DFT results

| crystal | functional | electron Schottky barrier [eV] |
|---|---|---|
| scheelite-structured CaMoO₄(001) with a Pd(111) overlayer | r2SCAN+rVV10 with HSE06 band edges | 1.14 |